Simulation summary

At the HSE06 hybrid DFT level, CaPtPdGa2 (P4/nmm, no. 129) shows a D(E) averaged from about 0.2 eV below to about 0.2 eV above EF of 0.363 states/eV per atom. At the BLYP level, a (110) slab of Ti2Co (I4/mmm, no. 139) (slab thickness = 10.4 Å) shows a D(E) averaged from about 0.2 eV below to about 0.2 eV above EF of 1.159 states/eV per atom, a near-EF spin polarization of 1.74 % and a max. atomic spin moment ms of 0.132 μ_B. According to DFT (PBEsol), a (0001) slab of Pt6Zn8Al (R-3, no. 148) (slab thickness = 10.3 Å) has a D(E) averaged from about 0.2 eV below to about 0.2 eV above EF of 0.408 states/eV per atom. According to DFT (PBEsol), a (100) slab of YB (Cmcm, no. 63) (slab thickness = 5.3 Å) has a D(E) averaged from about 0.2 eV below to about 0.2 eV above EF of 0.770 states/eV per atom. At the DFT-LDA level, a thin film exposing the (110) face of Pt3Pd2 (≈8-Å-thick layer, film plane {100} in the underlying cubic frame, outermost Pd exchanged for Cu) shows a D(E) averaged from about 0.2 eV below to about 0.2 eV above EF of 1.584 states/eV per atom. According to DFT-LDA, the (101) surface of In2AlTe4 (I-42m) (17.0 Å film) has a D(E) averaged from about 0.2 eV below to about 0.2 eV above EF of 0.328 states/eV per atom. According to HSEsol, a (110) slab of ScAg8 (I4/mmm, no. 139) (slab thickness = 12.2 Å) has a D(E) averaged from about 0.2 eV below to about 0.2 eV above EF of 0.363 states/eV per atom. At the r2SCAN meta-GGA level, KTlAu2Te2 (P-3m1, no. 164) shows a D(E) averaged from about 0.2 eV below to about 0.2 eV above EF of 0.038 states/eV per atom.